Simulation summary

[r2SCAN] ideal, defect-free fcc Cu, pulled normal to (771) at 0 K with the lateral lattice held and no shear, in its smallest cell, which allows no slip, tension positive: normal stress at 31.5% strain = 21.9 GPa, normal stress at 33% strain = 21.9 GPa, normal stress at 36% strain = 21.9 GPa, normal stress at 39% strain = 21.7 GPa